At the revTPSS level, Pd9In2Sn (P-3m1) (remark: doubtful: it includes the strain energy of another functional's geometry) shows a ΔEf of -0.51 eV/atom.